compound, symmetry, functional, DOS near E_F (about ±0.4 eV) [states/eV per atom]
Mg4P2Se, P4/mmm, DFT-PBE, 0.393